Computed values

Q: What does PET-OMat-S (machine-learned potential) give for MgLa2WO6 in R-3 (+3.6% biaxial strain in the (11-20) plane)?
A: The volume per atom is 13 A^3/atom.

Task: estimate the PET-OMat-S (machine-learned potential) result for ordered Ge0.125Si0.875 in Pmm2 (remark: without LO-TO splitting).
Answer: top zone-centre optical mode 498 cm-1